First-principles data

* Co6GeSi5 [Pmm2]: DFT (PBEsol) crystal density 7.047 g/cm3, average nearest-neighbor distance 2.335 Å, length of lattice vector a 2.736 Å, b-axis length 3.404 Å, c-axis length 14.34 Å, ⟨d⟩ from the Co site to its 10 NNs 2.487 Å
* KAg3O2 [P-3m1]: DFT (PBE) crystal density 4.564 g/cm3, average nearest-neighbor distance 2.329 Å, length of lattice vector a 5.772 Å, c-axis length 4.977 Å, ⟨d⟩ from the K site to its 18 NNs 3.725 Å
* Hf2Si3N5 [I4/mmm]: DFT (PBEsol) crystal density 8.341 g/cm3, average nearest-neighbor distance 1.893 Å, length of lattice vector a 2.918 Å, c-axis length 23.90 Å, ⟨d⟩ from the Si site to its 6 NNs 2.020 Å
* Cs5NaSe3 [P-62m]: r2SCAN meta-GGA crystal density 3.700 g/cm3, average nearest-neighbor distance 3.264 Å, length of lattice vector a 9.634 Å, c-axis length 5.160 Å, mean first-shell distance at the Cs site 3.708 Å
* KLaSnRuO6 [F-43m]: DFT (PBEsol) crystal density 6.502 g/cm3, average nearest-neighbor distance 2.138 Å, length of lattice vector a 7.960 Å, ⟨d⟩ from the Sn site to its 6 NNs 2.019 Å
* LiInS2 [P3m1]: DFT (PBEsol) crystal density 3.447 g/cm3, average nearest-neighbor distance 2.399 Å, length of lattice vector a 3.975 Å, ⟨d⟩ from the In site to its 4 NNs 2.499 Å; vs experiment: LiInS2 (Pna21): density 3.52 g/cm³ (single crystal, as-grown, yellowish)
* Ti3Sn [Pm-3m], +0.75% uniaxial strain parallel to [001]: DFT (PBE) crystal density 6.030 g/cm3, average nearest-neighbor distance 2.934 Å, shortest Ti–X distance (X in the first shell) 2.934 Å, maximum distance from Ti to its first-shell neighbors 2.950 Å, average strain perpendicular to the loading direction -0.340 %; vs experiment: unstrained Ti3Sn (P63/mmc): density 6 g/cm³
* CuCoNi2Al4 [Pmmm]: DFT (PBEsol) crystal density 6.081 g/cm3, average nearest-neighbor distance 2.473 Å, length of lattice vector a 2.859 Å, b-axis length 5.743 Å, c-axis length 5.783 Å, ⟨d⟩ from the Cu site to its 8 NNs 2.521 Å